Computed values

Al3Ga3AsP5 (Cm)
functional: PBEsol
formation energy: -0.46 eV/atom

PAsO4 (Pnma), free-standing 2D crystal, number of layers: 2
functional: optB88-vdW
ionization energy: 8.73 eV